Computed values

We ran HSE06 hybrid DFT on Re on the Ga site in gallium nitride (charge +1, spin 1/2, about Cs symmetry, nucleus: Ga with 4 N at 1.93 to 1.98 Å, 3.25 Å from the atom with the most spin, mean of 2 alike) (remark: the isotropic part lacks core polarization) and found that its isotropic ⁶⁹Ga hyperfine coupling a is -8.97 MHz and its axial ⁶⁹Ga hyperfine coupling b (A∥ = a + 2b) is -0.49 MHz.